Calculated properties

Compound	Case	Functional	Result
gaseous Hf(NEt2)	name: (diethylamido)hafnium	ωB97X-D3(BJ)	Hirshfeld charge on the Hf atom 0.12 e; Hirshfeld charge on the diethylamido ligand -0.12 e; Hirshfeld spin population on the Hf atom 0.98; Hirshfeld spin population on the diethylamido ligand 0.02
gaseous HfHCl2	name: dichlorohydridohafnium	ωB97X-D3(BJ)	Hirshfeld charge on the Hf atom 0.58 e; Hirshfeld charge on the H atom -0.18 e; Hirshfeld charge on each Cl atom -0.20 e; Hirshfeld spin population on the Hf atom 0.95; Hirshfeld spin population on the H atom 0.01; Hirshfeld spin population on each Cl atom 0.02